With r2SCAN, we obtain for interstitial lithium at the basal 90° Shockley partial with an carbon core in hexagonal SiC (P6₃mc, No. 186) (4H polytype, Burgers vector 1/3⟨1-100⟩, line along ⟨11-20⟩, glide plane (0001), core structure: glide set, with the single-period reconstruction, one defect per 12.3 Å of line) (remark: this method missed its lab check in Si; the clean core has a lower form, which was corrected for) a binding energy to the dislocation (positive = attractive) at a Fermi level 0.51 eV above the VBM of 0.85 eV and a binding energy to the dislocation (positive = attractive) at a Fermi level 2.07 eV above the VBM of 1.75 eV.

With HSE06 on r2SCAN geometries, we obtain for substitutional Mg on the Si site at the 90° Shockley partial dislocation in cubic Si (Fd3̄m, No. 227) (Burgers vector 1/6⟨112⟩, line along ⟨110⟩, glide plane (111), core structure: glide set, with the single-period reconstruction, one defect per 15.4 Å of line) (remark: the same calculation in r2SCAN missed its lab check) a binding energy to the dislocation (positive = attractive) at a Fermi level 0.1 eV above the VBM of 1.55 eV and a binding energy to the dislocation (positive = attractive) at a Fermi level 0.98 eV above the VBM of 1.23 eV.